CoPtNiSi3 in Pmm2, #25, under uniaxial strain of -2.4% in the [100] direction by r²SCAN -> lattice constant a 3.639 Å, lattice constant b 3.818 Å, unit cell dimension c 5.826 Å, mass density 8.144 g cm⁻³, average nearest-neighbor distance 2.318 Å, shortest Si nearest-neighbour distance 2.236 Å
VSnS3Se in Ima2, #46, (001) biaxial strain, ε = -1% by PBEsol -> lattice constant a 7.675 Å, lattice constant b 10.18 Å, unit cell dimension c 6.566 Å, mass density 4.463 g cm⁻³, average nearest-neighbor distance 2.395 Å, shortest Se nearest-neighbour distance 2.519 Å